Calculated properties

DFT-r2SCAN predicts that a neutral Va_P center (site 1 of 3) in Al4P3As (space group Pm, #6) (32-atom simulation cell) has a mean outward shift of the defect site's first shell of neighbours of -0.188 Å and a largest shift of a host atom of 0.320 Å.

DFT-r2SCAN predicts that a neutral Va_B center (site 1 of 2) in beta-MoB2 (space group R-3m, #166) (24-atom simulation cell) has a mean outward shift of the defect site's first shell of neighbours of 0.100 Å and a largest shift of a host atom of 0.104 Å.

DFT-PBEsol predicts that a neutral Va_Sn center (site 2 of 2) in Sn3GeO8 (space group C2/m, #12) (36-atom simulation cell) has a mean outward shift of the defect site's first shell of neighbours of 0.089 Å and a largest shift of a host atom of 0.188 Å.

DFT-PBEsol predicts that a neutral Si vacancy (site 4 of 9) in GeSi3 (space group P3m1) (48-atom cell) has a mean outward shift of the defect site's first shell of neighbours of -0.570 Å and a largest shift of a host atom of 1.989 Å.